First-principles data

[LDA] ordered Ga₀.₁₂₅Al₀.₈₇₅N [No. 42], neutral Al vacancy defect (VAl) (site 3 of 4), 48-atom supercell, referenced to the pure elements (remark: doubtful: it includes the strain energy of another functional's geometry): E_f = 8.4 eV
[r2SCAN] ordered Hf₀.₇₅Ti₀.₂₅N [No. 123], neutral Ti-on-Hf antisite (TiHf) (site 2 of 2), 32-atom supercell, referenced to the pure elements: E_f = 0.0 eV
[r2SCAN] CaV₂Ga₄ [No. 139], neutral vanadium-on-Ca antisite, 28-atom supercell, referenced to the pure elements (remark: doubtful: the cells may be in different spin or electronic states, so their differences needn't come from the stated change): E_f = 0.8 eV
[PET-OMAD-S (machine-learned potential)] SrScAs [No. 129], neutral Sc-on-As antisite (ScAs), 48-atom supercell, referenced to the pure elements: E_f = 4.7 eV